Calculated properties

r2SCAN+rVV10 gives a surface Al atom (bonded to 3 N, and to B of the adsorbate; level with the adsorbate-free surface's top heavy atom) beside reacted B2H6 (rearranged) on bare AlN(10-10) (coverage 1.08 per nm²) (remark: other products may be lower) an Al-N bond length (min) of 1.86 Å, a maximum bond distance r_max(Al–N) of 1.87 Å and a length of the Al-B bond to the adsorbed species of 2.35 Å.